Simulation summary

1. monoclinic Y2MoWO8 (space group C2, No. 5): r²SCAN (remark: doubtful: the cell and its end members may not have kept one structure) energy of mixing ΔE_mix (reference states: YWO4 and YMoO4, both in space group C2/c) -33.94 meV atom⁻¹